DFT results

At the DFT (r2SCAN) level, cubic SnTa in P2$_1$3, no. 198 shows a unit-cell parameter a of 5.419 Å, a crystal density of 12.51 g/cm3, an avg. NN distance r$_{NN}$ of 2.751 Å and a shortest interatomic distance of 2.751 Å. According to DFT (r2SCAN), a gold substitutional on platinum (site 2 of 2) in orthorhombic Pt$_3$Nb in Pmmn, no. 59 (1 out of 24) has a unit-cell parameter a of 4.613 Å, a lattice parameter b of 5.559 Å, a lattice parameter c of 4.902 Å, a mean dopant–neighbour distance over the 12 closest atoms of 2.836 Å and a relative change in mean atomic volume of 0.453 %. At the DFT (r2SCAN) level, a tin substitutional on gallium in GaTa$_2$C MAX phase in P6$_3$/mmc, no. 194 (1 out of 8) shows a unit-cell parameter a of 3.117 Å, a lattice parameter c of 13.64 Å, a mean dopant–neighbour distance over the 12 closest atoms of 2.994 Å and a relative change in mean atomic volume of 1.272 %. At the DFT (r2SCAN) level, Ba3Sr2Ca in Cmmm shows a unit-cell parameter a of 6.824 Å, a lattice parameter b of 20.34 Å and a lattice parameter c of 4.978 Å. According to DFT (r2SCAN), a tin substitutional on gallium in tetragonal GaPd$_5$Y in P4/mmm, no. 123 (1 out of 4) has a unit-cell parameter a of 4.098 Å, a lattice parameter c of 7.145 Å, a mean dopant–neighbour distance over the 8 closest atoms of 2.609 Å and a relative change in mean atomic volume of 1.762 %. At the DFT (r2SCAN) level, a silver substitutional on copper (site 2 of 3) in tetragonal Zn$_4$Cu$_3$Ti in P4/mmm, no. 123 (1 out of 12) shows a unit-cell parameter a of 3.987 Å, a lattice parameter c of 6.744 Å, a mean dopant–neighbour distance over the 12 closest atoms of 2.785 Å and a relative change in mean atomic volume of 1.422 %. At the DFT (r2SCAN) level, a fluorine substitutional on oxygen in ilmenite TiNiO$_3$ in R$\bar{3}$, no. 148 (1 out of 24) (remark: not the ground state) shows a unit-cell parameter a of 5.032 Å, a lattice parameter c of 13.77 Å, a mean dopant–neighbour distance over the 4 closest atoms of 2.151 Å and a relative change in mean atomic volume of 0.718 %. According to DFT (r2SCAN), Pt substituting for Ru in Ru2Al3 in I4/mmm (1 in 10) has a unit-cell parameter a of 3.073 Å, a lattice parameter c of 14.37 Å, a mean dopant–neighbour distance over the 14 closest atoms of 2.804 Å and a relative change in mean atomic volume of 0.427 %. At the DFT (r2SCAN) level, orthorhombic Pt$_2$GeSi in Pmc2$_1$, no. 26 shows a unit-cell parameter a of 3.649 Å, a lattice parameter b of 12.10 Å and a lattice parameter c of 5.708 Å. At the DFT (r2SCAN) level, monoclinic Pd$_8$Fe$_2$Cr in C2/m, no. 12 (remark: not the ground state) shows a unit-cell parameter a of 13.79 Å, a lattice parameter b of 3.934 Å, a lattice parameter c of 6.153 Å, a crystal density of 10.53 g/cm3, an avg. NN distance r$_{NN}$ of 2.631 Å and a conventional unit cell angle β of 106.5 °. At the DFT (PBEsol) level, hexagonal Mn$_3$Hf$_2$Ge in P6$_3$/mmc, no. 194 shows a unit-cell parameter a of 4.918 Å, a lattice parameter c of 8.044 Å, a crystal density of 11.72 g/cm3, an avg. NN distance r$_{NN}$ of 2.528 Å and a shortest interatomic distance of 2.309 Å. According to DFT (PBEsol), tetragonal Rh$_{14}$FeV in P4/mmm, no. 123 has a unit-cell parameter a of 5.329 Å and a lattice parameter c of 7.517 Å. At the DFT (r2SCAN) level, Co3NiAs3S5 in R3 shows a unit-cell parameter a of 7.853 Å and a lattice parameter c of 9.692 Å. At the DFT (PBEsol) level, rhombohedral BiLa$_6$O$_{12}$ in R$\bar{3}$, no. 148 shows a unit-cell parameter a of 10.38 Å and a lattice parameter c of 9.886 Å. According to DFT (r2SCAN), a tellurium substitutional on antimony (site 2 of 2) in monoclinic Ga$_4$As$_3$Sb in Cm, no. 8 (1 out of 6) has a unit-cell parameter a of 7.117 Å, a lattice parameter b of 4.109 Å, a lattice parameter c of 26.87 Å, a mean dopant–neighbour distance over the 4 closest atoms of 2.699 Å and a relative change in mean atomic volume of 0.788 %. At the DFT (r2SCAN) level, a lutetium substitutional on barium in orthorhombic TiBaO$_3$ in Amm2, no. 38 (1 out of 8) shows a unit-cell parameter a of 3.975 Å, a lattice parameter b of 5.634 Å, a lattice parameter c of 5.678 Å and a relative change in mean atomic volume of -2.362 %. At the DFT (r2SCAN) level, monoclinic Al$_8$N$_7$P in Cm, no. 8 shows a unit-cell parameter a of 21.34 Å, a lattice parameter b of 3.197 Å and a lattice parameter c of 5.548 Å. According to DFT (PBEsol), orthorhombic PtNiNb in Pmmn, no. 59 has a unit-cell parameter a of 3.799 Å, a lattice parameter b of 8.200 Å, a lattice parameter c of 5.460 Å, a crystal density of 13.54 g/cm3, an avg. NN distance r$_{NN}$ of 2.630 Å and a mean separation ⟨d⟩ between niobium and its 12 closest neighbors of 2.719 Å. According to hybrid DFT (HSE06), tetragonal LiBSe$_2$ in I$\bar{4}$2d, no. 122 has a unit-cell parameter a of 5.653 Å, a lattice parameter c of 8.812 Å, a crystal density of 4.144 g/cm3, an avg. NN distance r$_{NN}$ of 2.185 Å and a mean separation ⟨d⟩ between selenium and its 2 closest neighbors of 2.069 Å. At the DFT (r2SCAN) level, orthorhombic Zr$_3$Mg in Pmmn, no. 59 shows a unit-cell parameter a of 5.182 Å, a lattice parameter b of 6.270 Å and a lattice parameter c of 5.593 Å. According to DFT (r2SCAN), a palladium substitutional on nickel in hexagonal Ni$_3$C in P6$_3$22, no. 182 (1 out of 18) has a unit-cell parameter a of 4.567 Å, a lattice parameter c of 4.317 Å, a mean dopant–neighbour distance over the 2 closest atoms of 2.043 Å and a relative change in mean atomic volume of 2.170 %. According to DFT (r2SCAN), an aluminum substitutional on platinum in a sheet of PtSe$_2$ (1 out of 12) has a unit-cell parameter a of 3.679 Å, a separation of the outermost nuclei along the surface normal of 2.774 Å, a mean dopant–neighbour distance over the 6 closest atoms of 2.560 Å and a change in the in-plane area per atom of -1.363 %. According to DFT (PBEsol), Fe6CoNi5 in P4/mmm has a unit-cell parameter a of 3.502 Å and a lattice parameter c of 10.53 Å. According to hybrid DFT (HSE06), orthorhombic AlLa$_3$O$_6$ in Cmc2$_1$, no. 36 has a unit-cell parameter a of 9.356 Å, a lattice parameter b of 11.77 Å and a lattice parameter c of 5.619 Å.